Within r2SCAN+rVV10 shifted to the HSE06 gap, KIn3Cl6 (space group P21/c) is found to have a refractive index at 589 nm (at 43° from a) of 1.99, a refractive index at 589 nm (at 14° from c) of 2.00 and a refractive index at 589 nm (along b) of 2.02.
Sc3OsAl3Si2 (space group P-62m) was studied in r²SCAN, where its field gradient Vzz (Sc) equals -2.12 ×10²¹ V/m², its field gradient's asymmetry (Sc) equals 0.74, its quadrupole coupling size (Sc) equals 11.3 MHz, its highest NQR line (Sc) equals 2.27 MHz, its field gradient Vzz (Al) equals -3.06 ×10²¹ V/m² and its field gradient's asymmetry (Al) equals 0.65.
Within r2SCAN+rVV10, C18H34Ge4S2 (space group P-1) is found to have a field gradient Vzz (S) of 16.9 ×10²¹ V/m², a field gradient's asymmetry (S) of 0.54, a quadrupole coupling size (S) of 28.3 MHz and a highest NQR line (S) of 14.8 MHz.
Within r²SCAN, BiPtScO6 (space group P42nm) is found to have a mean electron effective mass of 0.51 electron masses.
MnPt2Se6 (space group C2/m) was studied in r2SCAN+rVV10, where its volume equals 22.4 Å³ per atom.
Within r2SCAN+U, Li2NpMo2O10 (space group P-1) is found to have a sizes of spin moments (with spin-orbit coupling, Np) of 0.74 μB and a net spin moment (with spin-orbit coupling) of 0.93 μB per formula unit.
orthorhombic BaBr2 (space group Pnma) was studied in r2SCAN+rVV10, where its energy above hull equals 0.0 meV/atom, its cohesive energy equals 4.29 eV/atom and its density equals 4.90 g/cm³. Experiment gives it a cohesive energy of 4.04 eV per atom (heats of formation) and a density of 4.781 g/cm³ (C23).
Within r2SCAN+rVV10, Fr2GdAgCl6 (space group Fm-3m) is found to have an energy above hull of 0.0 meV/atom, a density of 4.98 g/cm³ and a formation energy with spin-orbit coupling of -2.192 eV/atom.
Li9NS3 (space group Pm-3m) was studied in r²SCAN, where its field gradient Vzz (N) equals 0.00 ×10²¹ V/m², its field gradient Vzz (S) equals 1.79 ×10²¹ V/m², its field gradient's asymmetry (S) equals 0.00, its quadrupole coupling size (S) equals 3.01 MHz and its highest NQR line (S) equals 1.51 MHz.
Sc6Ge2SeS3 (space group C2/m) was studied in r²SCAN, where its resistivity times mean free path along worst axis equals 25.6 ×10⁻¹⁶ Ω m².
SrIr2In3 (space group Cmcm) was studied in r²SCAN, where its permittivity at 633 nm (ε1) equals -2.5 and its permittivity at 633 nm (ε2) equals 11.
Rb3LiPu2O6 (space group C2/m) was studied in r2SCAN+U, where its mean Bader basin volume (Rb) equals 23.4 Å³, its mean Bader basin volume (Li) equals 4.0 Å³, its mean Bader basin volume (Pu) equals 16.8 Å³ and its mean Bader basin volume (O) equals 16.9 Å³.